Computed values

HgB4O6F2 (P-1) was studied in r²SCAN shifted to the HSE06 gap, where its refractive index approximately perpendicular to (001) at a wavelength of 589 nm equals 1.54, its real part of the refractive index at 589 nm with the electric field 56° off the b axis equals 1.63 and its real part of the refractive index at 589 nm with the electric field 29° off the a axis equals 1.71.
Cs2GaTiCl6 (Immm) was studied in r²SCAN+U+rVV10 shifted to the HSE06 gap, where its refractive index n along [100] at λ = 589 nm equals 1.97, its b-axis refractive index at 589 nm equals 1.96 and its refractive index along the c axis at 589 nm equals 1.95.
ScPoBr (Pmmn) was studied in r²SCAN shifted to the HSE06 gap+SOC, where its refractive index n along [100] at λ = 589 nm equals 3.16, its b-axis refractive index at 589 nm equals 4.27 and its refractive index along the c axis at 589 nm equals 2.90.
Lu2Te3 (Fddd) was studied in r²SCAN+rVV10 shifted to the HSE06 gap, where its refractive index n along [100] at λ = 589 nm equals 3.57, its b-axis refractive index at 589 nm equals 3.50 and its refractive index along the c axis at 589 nm equals 3.52.
CsPr(SO4)2 (Pnna) was studied in r²SCAN shifted to the HSE06 gap, where its refractive index n along [100] at λ = 589 nm equals 1.66, its b-axis refractive index at 589 nm equals 1.63 and its refractive index along the c axis at 589 nm equals 1.67.
Fr2PtO2 (I4/mmm) was studied in r²SCAN+rVV10 shifted to the HSE06 gap, where its n(E ⊥ c) at 589 nm equals 1.90 and its refractive index along the c axis at 589 nm equals 2.30.
InGaS3 (Cmc2_1) was studied in r²SCAN+rVV10 shifted to the HSE06 gap, where its refractive index n along [100] at λ = 589 nm equals 2.62, its b-axis refractive index at 589 nm equals 2.55 and its refractive index along the c axis at 589 nm equals 2.65.
Within r²SCAN shifted to the HSE06 gap, Ta2Ni3Se8 (Pbam) is found to have a refractive index n along [100] at λ = 589 nm of 3.71, a b-axis refractive index at 589 nm of 3.29 and a refractive index along the c axis at 589 nm of 4.08.
Within r²SCAN shifted to the HSE06 gap, CsPaPuO6 (Imma) is found to have a refractive index n along [100] at λ = 589 nm of 2.30, a b-axis refractive index at 589 nm of 2.09 and a refractive index along the c axis at 589 nm of 2.15.
HoBiBr6 (C2) was studied in r²SCAN+rVV10 shifted to the HSE06 gap, where its refractive index along c* at a wavelength of 589 nm equals 2.12, its refractive index n along [100] at λ = 589 nm equals 2.18 and its b-axis refractive index at 589 nm equals 2.19.
Within r²SCAN shifted to the HSE06 gap, CsPuMo2O8 (P-3m1) is found to have a n(E ⊥ c) at 589 nm of 1.94 and a refractive index along the c axis at 589 nm of 1.89.
AgGaO(SO4) (C2/c) was studied in r²SCAN shifted to the HSE06 gap, where its index of refraction for 589 nm light polarized perpendicular to the bc-plane equals 1.78, its refractive index along the c axis at 589 nm equals 1.82 and its b-axis refractive index at 589 nm equals 1.82.
Within r²SCAN+rVV10 shifted to the HSE06 gap, NaLiPuCl5 (C2/c) is found to have a principal index of refraction at λ = 589 nm with vibration direction 12° from c of 1.65, a b-axis refractive index at 589 nm of 1.65 and a real part of the refractive index at 589 nm with the electric field 11° off the a axis of 1.66.
Within r²SCAN shifted to the HSE06 gap, Ba3CeTh2N6 (C2/m) is found to have a refractive index approximately perpendicular to (001) at a wavelength of 589 nm of 2.80, a b-axis refractive index at 589 nm of 2.93 and a real part of the refractive index at 589 nm with the electric field 3° off the a axis of 2.94.
Within r²SCAN shifted to the HSE06 gap, NaTbO2 (I41/amd) is found to have a n(E ⊥ c) at 589 nm of 1.85 and a refractive index along the c axis at 589 nm of 1.89.
C11H9N5OS (P-1) was studied in r²SCAN+rVV10 shifted to the HSE06 gap, where its real part of the refractive index at 589 nm with the electric field 16° off the a axis equals 1.67, its principal index of refraction at λ = 589 nm with vibration direction 35° from c equals 1.91 and its real part of the refractive index at 589 nm with the electric field 11° off the b axis equals 2.06.
Within r²SCAN shifted to the HSE06 gap+SOC, Zr2At3Br3 (P-62m) is found to have a n(E ⊥ c) at 589 nm of 2.49 and a refractive index along the c axis at 589 nm of 1.65.
Within r²SCAN+rVV10 shifted to the HSE06 gap, ordered Cs0.5Rb0.5Li2Sb (Pmm2) is found to have a refractive index n along [100] at λ = 589 nm of 2.85, a b-axis refractive index at 589 nm of 3.14 and a refractive index along the c axis at 589 nm of 3.05.
Within r²SCAN+rVV10 shifted to the HSE06 gap, LiCrP2S7 (C2) is found to have a refractive index approximately perpendicular to (001) at a wavelength of 589 nm of 2.13, a b-axis refractive index at 589 nm of 2.32 and a real part of the refractive index at 589 nm with the electric field 3° off the a axis of 2.37.
Within r²SCAN shifted to the HSE06 gap, TlSrVO4 (P2_12_12_1) is found to have a refractive index n along [100] at λ = 589 nm of 2.17, a b-axis refractive index at 589 nm of 2.18 and a refractive index along the c axis at 589 nm of 2.16.
Within r²SCAN+U+rVV10 shifted to the HSE06 gap, VOCl (Pmmn) is found to have a refractive index n along [100] at λ = 589 nm of 2.09, a b-axis refractive index at 589 nm of 2.02 and a refractive index along the c axis at 589 nm of 2.00.
Within r²SCAN+rVV10 shifted to the HSE06 gap, PbBi2Te2S2 (R-3m) is found to have a n(E ⊥ c) at 589 nm of 5.95 and a refractive index along the c axis at 589 nm of 4.76.
Within r²SCAN shifted to the HSE06 gap, YAuOSe (P2_1) is found to have a refractive index along c* at a wavelength of 589 nm of 2.56, a b-axis refractive index at 589 nm of 2.63 and a refractive index n along [100] at λ = 589 nm of 2.63.
Within r²SCAN shifted to the HSE06 gap, TaVRu2Sb2 (Pm) is found to have a b-axis refractive index at 589 nm of 6.56, a refractive index approximately perpendicular to (001) at a wavelength of 589 nm of 6.60 and a real part of the refractive index at 589 nm with the electric field 4° off the a axis of 6.74.
C32H26F10N2O4 (P-1) was studied in r²SCAN+rVV10 shifted to the HSE06 gap, where its real part of the refractive index at 589 nm with the electric field 10° off the a axis equals 1.53, its real part of the refractive index at 589 nm with the electric field 40° off the b axis equals 1.77 and its principal index of refraction at λ = 589 nm with vibration direction 26° from c equals 1.84.
Within r²SCAN+rVV10 shifted to the HSE06 gap, K3Bi3US8 (R-3m) is found to have a n(E ⊥ c) at 589 nm of 2.65 and a refractive index along the c axis at 589 nm of 2.35.
Within r²SCAN shifted to the HSE06 gap, MgPt(BO3)2 (R-3) is found to have a n(E ⊥ c) at 589 nm of 2.17 and a refractive index along the c axis at 589 nm of 1.96.
MnVO3-II was studied in r²SCAN+U shifted to the HSE06 gap, where its refractive index n along [100] at λ = 589 nm equals 3.16, its b-axis refractive index at 589 nm equals 2.76 and its refractive index along the c axis at 589 nm equals 2.92.
RbMn3O6 (C2/m) was studied in r²SCAN+U shifted to the HSE06 gap, where its refractive index approximately perpendicular to (001) at a wavelength of 589 nm equals 1.86, its real part of the refractive index at 589 nm with the electric field 6° off the a axis equals 2.18 and its b-axis refractive index at 589 nm equals 2.28.
CsU2O4F5 (Cmcm) was studied in r²SCAN shifted to the HSE06 gap, where its refractive index n along [100] at λ = 589 nm equals 1.56, its b-axis refractive index at 589 nm equals 1.73 and its refractive index along the c axis at 589 nm equals 1.55.
Within r²SCAN shifted to the HSE06 gap+SOC, Tl2AgCuCl4 (I-42m) is found to have a n(E ⊥ c) at 589 nm of 2.19 and a refractive index along the c axis at 589 nm of 2.37.
CsK2Tl3F6 (C2/m) was studied in r²SCAN shifted to the HSE06 gap, where its principal index of refraction at λ = 589 nm with vibration direction 31° from c equals 1.75, its real part of the refractive index at 589 nm with the electric field 44° off the a axis equals 1.79 and its b-axis refractive index at 589 nm equals 1.80.